When WV3Zr2 (R-3m) is calculated with HSE06, the DOS within ~0.4 eV of EF is 0.988 states/eV per atom.